Calculations on a Mg-on-Sn substitution (Mg$_\text{Sn}$) in SnAg$_{6}$Sb (space group P4/mmm, No. 123) (1 in 4) with r²SCAN+SOC (remark: doubtful: it includes the strain energy of another functional's geometry) yield a substitution energy of -0.5 eV.
Calculations on a Mo-on-W substitution (Mo$_\text{W}$) in Pt$_{3}$W (space group P6$_{3}$/mmc, No. 194) (1 in 6) with r2SCAN yield a substitution energy of -0.2 eV.
With BLYP, we obtain for a Sn-on-Ga substitution (Sn$_\text{Ga}$) in ordered Sc$_{0.75}$Ga$_{0.25}$N (space group C2/m, No. 12) (1 in 4) (remark: doubtful: it includes the strain energy of another functional's geometry) a substitution energy of 1.5 eV.
With vdW-DF, we obtain for a Ga-on-In substitution (Ga$_\text{In}$) in ordered In$_{0.25}$Al$_{0.75}$As$_{0.5}$Sb$_{0.5}$ (space group Cm, No. 8) (1 in 4) (remark: doubtful: it includes the strain energy of another functional's geometry) a substitution energy of -0.2 eV.
With PBEsol, we obtain for O substituting for N (site 2 of 4) in Sc5Al3N8 (space group P2/m) (1 in 16) a substitution energy of -2.8 eV.
Calculations on a Cr-on-Nb substitution (Cr$_\text{Nb}$) in 2H-niobium diselenide (1 in 8) with LDA (remark: doubtful: it includes the strain energy of another functional's geometry) yield a substitution energy of 1.7 eV.
Calculations on an In-on-Si substitution (In$_\text{Si}$) (site 2 of 5) in Ge$_{6}$Si$_{5}$C (space group Pmm2, No. 25) (1 in 20) with LDA (remark: doubtful: it includes the strain energy of another functional's geometry) yield a substitution energy of 0.2 eV.
With r2SCAN, we obtain for Sn substituting for Ga (9-fold site) in Gd4PdGa12 (space group Im-3m) (1 in 24) (remark: doubtful: it includes the strain energy of another functional's geometry) a substitution energy of 0.5 eV.
Calculations on N substituting for O (site 1 of 2) in NaCoNi2O6 (space group C2/m) (1 in 30) with r2SCAN yield a substitution energy of 3.5 eV.
With r2SCAN, we obtain for Ta substituting for Sn in Ba3Sn2O7 (space group I4/mmm) (1 in 4) a substitution energy of -3.2 eV.
Calculations on a Nb-on-Sn substitution (Nb$_\text{Sn}$) in SnSrTeO$_{6}$ (space group P312, No. 149) (1 in 6) with r²SCAN+rVV10 yield a substitution energy of -2.5 eV.
With r2SCAN, we obtain for Zr substituting for La in La2NiCuGe2 (space group P-6m2) (1 in 8) a substitution energy of 0.9 eV.
With r²SCAN+D3(BJ), we obtain for a Cs-on-Rb substitution (Cs$_\text{Rb}$) (next to 4 Au and 2 Br) in AuRb$_{3}$Br$_{2}$ (space group I4/mmm, No. 139) (1 in 15) a substitution energy of -0.1 eV.
Calculations on a Ga-on-In substitution (Ga$_\text{In}$) (site 2 of 2) in In$_{4}$Ag$_{15}$Au (space group P4/mmm, No. 123) (1 in 8) with PBEsol yield a substitution energy of 0.2 eV.
With MACE-MPA-0 (machine-learned potential), we obtain for a Ga-on-Si substitution (Ga$_\text{Si}$) (next to 5 Ni, 2 Pd and 2 Pt) in Ni$_{5}$Pd$_{2}$PtSi$_{4}$ (space group Pm, No. 6) (1 in 8) a substitution energy of 0.4 eV.
With HSE06, we obtain for a B-on-C substitution (B$_\text{C}$) in GaTi$_{2}$C MAX phase (1 in 8) a substitution energy of 1.5 eV.
Calculations on a Pb-on-Al substitution (Pb$_\text{Al}$) in Al$_{2}$B$_{5}$N$_{7}$ (space group C2, No. 5) (1 in 6) with r²SCAN+rVV10 yield a substitution energy of 10.3 eV.
With AM05, we obtain for a Pb-on-Rh substitution (Pb$_\text{Rh}$) in RhBO$_{3}$ (space group R-3c, No. 167) (1 in 8) (remark: doubtful: it includes the strain energy of another functional's geometry) a substitution energy of 0.8 eV.
Calculations on Mg substituting for In in InFeB2O6 (space group R-3) (1 in 7) with LDA (remark: not the ground state; doubtful: it includes the strain energy of another functional's geometry) yield a substitution energy of -1.1 eV.
Calculations on a Ga-on-Pt substitution (Ga$_\text{Pt}$) in CsHPtF$_{6}$ (space group C2, No. 5) (1 in 4) with PBEsol yield a substitution energy of -4.3 eV.
With HSE06, we obtain for Ta substituting for Nb (16-fold site) in Nb (space group P63/mmc) (1 in 36) a substitution energy of -0.1 eV.
Calculations on Ta substituting for Ti in TiIrGe (space group P63/mmc) (1 in 12) with HSE06 (remark: doubtful: it includes the strain energy of another functional's geometry) yield a substitution energy of 0.8 eV.
With PBEsol, we obtain for Cd substituting for Al (site 3 of 3) in Ca2Ag4Al5 (space group Fmmm) (1 in 15) a substitution energy of 0.1 eV.
With HSE06, we obtain for a Br-on-Cl substitution (Br$_\text{Cl}$) in AuRb$_{2}$Cl (space group R-3m, No. 166) (1 in 7) a substitution energy of 0.3 eV.
With HSE06, we obtain for N substituting for O (2-fold site) in Li2SO4 (space group Cmcm) (1 in 24) a substitution energy of 5.1 eV.
With HSE06+D3(BJ), we obtain for an In-on-Sn substitution (In$_\text{Sn}$) in SnSSe (space group P6$_{3}$mc, No. 186) (1 in 8) (remark: doubtful: it includes the strain energy of another functional's geometry) a substitution energy of 0.7 eV.
Calculations on Zn substituting for Al (site 2 of 3) in In2Al3P3As2 (space group Imm2) (1 in 15) with r2SCAN yield a substitution energy of 1.5 eV.
Calculations on a Sr-on-Ba substitution (Sr$_\text{Ba}$) (10-fold site) in Ba$_{2}$GeBi$_{2}$ (space group C2/m, No. 12) (1 in 12) with r2SCAN yield a substitution energy of 0.4 eV.
Calculations on a Cd-on-Mg substitution (Cd$_\text{Mg}$) in In$_{3}$CuIr$_{2}$Mg$_{3}$ (space group P-62m, No. 189) (1 in 9) with TM (remark: doubtful: it includes the strain energy of another functional's geometry) yield a substitution energy of 0.6 eV.
Calculations on a P-on-Se substitution (P$_\text{Se}$) (site 2 of 2) in InScSe$_{2}$ (space group R3m, No. 160) (1 in 14) with HSE06 (remark: doubtful: it includes the strain energy of another functional's geometry) yield a substitution energy of 1.8 eV.
With r2SCAN, we obtain for Mg substituting for Be in K2SrBe2F8 (space group R-3m) (1 in 8) a substitution energy of 0.6 eV.
With mBEEF, we obtain for a Ge-on-As substitution (Ge$_\text{As}$) in FeZr$_{6}$As$_{2}$ (space group P31m, No. 157) (1 in 6) (remark: doubtful: it includes the strain energy of another functional's geometry) a substitution energy of 0.9 eV.